DFT results

- BeHgS2 (P-4m2), In substituting for Hg, 1 in 8: SOGGA computed largest energy gap near the Fermi level 1.061 eV, computed energy gap between occupied and unoccupied states 0.000 eV
- calcite-type FeBO₃ (No. 167): r2SCAN+rVV10 computed largest energy gap near the Fermi level 1.788 eV, computed energy gap between occupied and unoccupied states 1.788 eV
- KAuH3 (I4/mmm), Rb substituting for K, 1 in 8: DD-RSH-CAM computed largest energy gap near the Fermi level 2.836 eV, computed energy gap between occupied and unoccupied states 2.836 eV
- Bi₂Sb₂SeTe₅ (No. 12), neutral Sb_Te defect (next to 3 Bi), 40-atom host supercell: HSE06+D3(BJ) computed largest energy gap near the Fermi level 0.212 eV, computed energy gap between occupied and unoccupied states 0.000 eV
- Cs3RbCu2P2 (Pm): DFT-HSE06 computed largest energy gap near the Fermi level 1.517 eV, computed energy gap between occupied and unoccupied states 1.517 eV
- SiGe (No. 115): evGW0@PBEsol computed largest energy gap near the Fermi level 0.623 eV, computed energy gap between occupied and unoccupied states 0.623 eV [experiment: Si0.5Ge0.5 (alloy, amorphous): optical gap = 1.43 eV (film, hydrogenated a-Si,Ge:H, about 50 at.% Ge, magnetron sputtered, Tauc plot)]
- 2H-AgAlO₂: r2SCAN+rVV10 computed largest energy gap near the Fermi level 1.887 eV, computed energy gap between occupied and unoccupied states 1.887 eV [experiment: AgAlO2 (orthorhombic β, Pna21): band gap = 2.95 eV]
- In6ReO12 (R-3), neutral O interstitial, 38-atom cell: DFT-r2SCAN computed largest energy gap near the Fermi level 1.901 eV, computed energy gap between occupied and unoccupied states 1.901 eV
- α-Ga₂O₃ (No. 167): DFT (LDA) computed largest energy gap near the Fermi level 2.806 eV, computed energy gap between occupied and unoccupied states 2.806 eV [experiment: band gap = 5.1 eV (α, corundum)]
- rock-salt ZnO: WC computed largest energy gap near the Fermi level 0.862 eV, computed energy gap between occupied and unoccupied states 0.862 eV [experiment: ZnO (hexagonal): band gap = 3.2 eV (300 K, direct)]
- Ba2ZrGeO6 (Fm-3m), Ti substituting for Ge, 1 in 4: DFT-HSE06 computed largest energy gap near the Fermi level 4.504 eV, computed energy gap between occupied and unoccupied states 4.504 eV
- K₂SiP₂ (No. 72), In_Si defect, 1-in-6 replacement: SCAN+rVV10 computed largest energy gap near the Fermi level 1.602 eV, computed energy gap between occupied and unoccupied states 0.000 eV
- Ca₂SnO₄ (No. 55), Zr_Sn defect, 1-in-4 replacement: DFT-PBEsol computed largest energy gap near the Fermi level 2.892 eV, computed energy gap between occupied and unoccupied states 2.892 eV [experiment: undoped Ca2SnO4 (Pbam): band gap = 5.05 eV]
- Hf₂CN₄ (No. 164): DD-PBE0 computed largest energy gap near the Fermi level 3.647 eV, computed energy gap between occupied and unoccupied states 3.647 eV
- wurtzite-derived BeSiN₂, W_Si defect, 1-in-16 replacement: HISS (remark: doubtful) computed largest energy gap near the Fermi level 3.178 eV
- HCrO₂ (No. 7): DFT-HSE06 computed largest energy gap near the Fermi level 4.581 eV, computed energy gap between occupied and unoccupied states 4.581 eV, maximum local spin moment 2.583 μB [experiment: HCrO2 (phase not stated): optical gap = 3.0 eV (n-type inner layer of passive film on Cr, pH 8.5 buffer, photocurrent spectroscopy)]
- MgCd₆S₃Te₄ (No. 160), neutral Te_S defect (site 1 of 3), 42-atom host supercell: DFT-r2SCAN computed largest energy gap near the Fermi level 0.622 eV, computed energy gap between occupied and unoccupied states 0.622 eV
- HfZr₂TiSe₈ (No. 156), In_Zr defect (site 1 of 2), 1-in-8 replacement: HSE06+D3(BJ) computed largest energy gap near the Fermi level 0.473 eV, computed energy gap between occupied and unoccupied states 0.000 eV
- Pb₂STe (No. 2), neutral V_S defect, 32-atom host supercell: M06-SX computed largest energy gap near the Fermi level 0.558 eV, computed energy gap between occupied and unoccupied states 0.515 eV
- YZnGeN3 (Cc): DFT-HSE06 computed largest energy gap near the Fermi level 3.593 eV, computed energy gap between occupied and unoccupied states 3.593 eV
- Al₇P₂As₅ (No. 44): PBEsol+SOC computed largest energy gap near the Fermi level 1.165 eV, computed energy gap between occupied and unoccupied states 1.165 eV
- HfS3 (P21/m): DFT-r2SCAN computed largest energy gap near the Fermi level 1.446 eV, computed energy gap between occupied and unoccupied states 1.446 eV [experiment: optical gap = 2.8 eV (ZrSe3 type, optical absorption)]
- CsTlCl₂ (No. 160), Cd_Tl defect, doped with 14.3% cadmium: DD-r2SCANH (remark: doubtful) computed largest energy gap near the Fermi level 2.965 eV
- CaMn₂SnO₆ (No. 146), In_Sn defect, 1-in-4 replacement: DFT-HSE06 computed largest energy gap near the Fermi level 0.490 eV, computed energy gap between occupied and unoccupied states 0.000 eV, total magnetization of the cell 31 μB, maximum local spin moment 4.185 μB